First-principles data

[r2SCAN meta-GGA] Ca2ZnGa3 in Cm: mass per unit volume = 4.73 g/cm³, energy relative to the most stable decomposition products = 0 meV atom⁻¹, crystal binding energy relative to isolated atoms = 2.91 eV/atom, density of states at the Fermi level = 0.31 per eV per atom
[r2SCAN meta-GGA] Zr₂Al₃C₄ in P6₃/mmc: mass per unit volume = 4.80 g/cm³, energy relative to the most stable decomposition products = -8 meV atom⁻¹, crystal binding energy relative to isolated atoms = 6.46 eV/atom, density of states at the Fermi level = 0.10 per eV per atom; vs measured: Zr2Al3C4 (P63mc): density 4.73 g/cm³ (ceramic)
[r2SCAN+rVV10] CuPtPS₂ in Cmc2₁: magnetic moment = 0.0 Bohr magnetons per atom
[r2SCAN meta-GGA] Na5Au4Zn4 in I4/m: mass per unit volume = 7.09 g/cm³, energy relative to the most stable decomposition products = 53 meV atom⁻¹, crystal binding energy relative to isolated atoms = 2.16 eV/atom, density of states at the Fermi level = 0.35 per eV per atom
[r2SCAN meta-GGA] HoRh4Si2 in Pnma, (010) surface: surface energy σ = 1.9 J/m^2
[r2SCAN meta-GGA] ScPdSn in P6̄2c: formation energy from the elements = -0.9 eV/atom
[r2SCAN meta-GGA] In₃AsSe₆ in P1̄: formation energy from the elements = -0.5 eV/atom
[r2SCAN+U] CaTiMo(PO₄)₃ in R3c: bulk modulus = 127 GPa